Calculated properties

r2SCAN+rVV10 gives 4L-MoSe2 with an AbA–BcB–CaC–AbA stacking sequence (notation starts at the bottom, capitals mark anions, subject to a perpendicular field D/ε0, positive when directed upward, structure kept fixed) (remark: not checked against measurements) an out-of-plane electronic polarizability per area over ε0 (slope of the potential step against the field) of 22.35 Å.